First-principles data

r²SCAN+D3(BJ)-ATM gives Na4Ag2BrCl5 (Cmmm) an average high-frequency dielectric constant of 3.146 and a polarization-averaged long-wavelength refractive index of 1.774.
HSE12s gives Ca4AsSbO (I4mm) (+0.8% biaxial strain in the (100) plane) a computed minimum vertical band gap of 2.009 eV.